Simulation summary

one-shot HSE06 on r²SCAN+rVV10 orbitals and geometries predicts that an unsupported (001) slab of rutile TiO2 (space group P42/mnm) containing 10 cation layers (2×2 lateral supercell (A = 84 Å²), top and bottom surfaces each carrying 4 HF) (remark: not checked against measurements; these methods wrongly put other TiO2 phases below rutile) has an energy relative to the bulk rutile (P42/mnm) phase and free HF at 0 K of -15.5 meV per cation.